We ran r²SCAN-D4//ωB97X-D3(BJ) on gaseous Cu(thd)2 (name: bis(2,2,6,6-tetramethyl-3,5-heptanedionato)copper) (remark: not checked against measurements; a ground state's spin is unsure) and found that its IP_ad is 7.31 eV.

We ran ωB97M-V//ωB97X-D3(BJ) on gaseous Hf(OMe)3(thf) (name: trimethoxo(tetrahydrofuran)hafnium) (remark: not checked against measurements) and found that its IP_ad is 3.85 eV.